crystal; system; functional; remark; result
otherwise H-terminated GaN(0001); "reaction Ga(CH3)3(g) + NH2* → NH(Ga(CH3)2)* + CH4(g) (exchange with a surface group; the two bonds swap partners) at a surface Ga atom, 0.75 ML H coverage, H on an adjacent Ga, 1.05 nm² surface cell"; ωB97M-V//r2SCAN+rVV10; "not checked against measurements; other bonds change too; the surface rearranged as it relaxed"; "barrier height with respect to the start of the path 2.43 eV; relative energy of the transition state (zero = separated reactants) 0.40 eV; activation energy of the reverse reaction starting from the adsorbed products 1.54 eV"
gas-phase reaction HfCl3(OiPr) → HfCl3(OH) + propene; -; PBE0-D3(BJ); not checked against measurements; "ΔH_298K for the reaction 87.1 kJ mol⁻¹; reaction entropy at 298 K and 1 bar 169 J/(mol K)"